HSE run on MnNi3Ga(110) surface [#15], 7.8 Å slab (remark: doubtful: it includes the strain energy of another functional's geometry) finished: specific surface energy = 1.72 J/m2
r²SCAN run on LuNiAl2(001) surface [#63], 16.9 Å slab finished: workfunction = 4.04 eV
AM05 run on Hf3Mn2Pd(110) surface [#123], 9.0 Å slab finished: DOS within ~0.2 eV of E_F = 1.049 states/eV per atom, spin polarization P close to the Fermi level = -15.45 %
HSE run on Ba2Ru7O18 [#2], S dopant on an O site (site 8 of 9), on 1 of 18 sublattice sites (remark: doubtful) finished: M_tot per cell = 2 μB, largest atomic spin magnetic moment = 1.992 μB
DFT-LDA run on KN2O2SF5 [P21/m], Cl substituting for S, 1 in 4 finished: M_tot per cell = 1 μB, largest atomic spin magnetic moment = 0.563 μB
HSE run on Ga2Ge2O7 [C2/m], (010) surface, 12.8 Å film finished: average nearest-neighbour interatomic distance = 1.778 Å, slab thickness between the outermost nuclei = 11.64 Å, shortest interatomic contact = 1.721 Å
optB88-vdW run on Ta3Mn [#123], Hf dopant on a Ta site (13-fold site), on 1 of 24 sublattice sites finished: DOS within ~0.4 eV of E_F = 0.748 states/eV per atom
DFT-LDA run on AlB2-type hafnium diboride [#191] finished: DOS within ~0.4 eV of E_F = 0.096 states/eV per atom
HSE run on lithium oxide [#225], Se dopant on a Li site, on 1 of 16 sublattice sites finished: calculated largest energy gap near the Fermi level = 2.525 eV, calculated gap between the highest occupied and lowest unoccupied levels = 1.145 eV, M_tot per cell = 1 μB, largest atomic spin magnetic moment = 0.274 μB [measured: undoped Li2O (Fm-3m): band gap = 8.0 eV (single crystal)]
r²SCAN run on TaNbMo2C2 [#156], Zr dopant on a Ta site, on 1 of 4 sublattice sites finished: substitution energy E_sub = -0.05 eV
AM05 run on Ca2CdSb2 [Pnma], (110) surface, 7.7 Å film finished: electron affinity χ = 3.02 eV
r²SCAN run on MgZn3SSe3 [P3m1], (11-20) surface, 4.0 Å film finished: specific surface energy = 0.35 J/m2
r²SCAN run on Rb4AuBr3 [#65] finished: a-axis length = 9.829 Å, unit-cell parameter b = 13.88 Å, length of lattice vector c = 4.896 Å
GGA-PBEsol run on Hg10SSeTe8 [#1], neutral Te vacancy defect (site 3 of 8), 40-atom host supercell, chemical potentials taken from the elemental phases finished: defect formation energy = 1.40 eV
HSE run on V12Pt3As [#47], neutral antisite Pt on the vanadium sublattice (site 2 of 5), 32-atom host supercell, chemical potentials taken from the elemental phases (remark: doubtful: it includes the strain energy of another functional's geometry) finished: defect formation energy = -0.18 eV
r²SCAN run on Ag3Cu(100) surface [#129], 5.7 Å slab finished: workfunction = 4.23 eV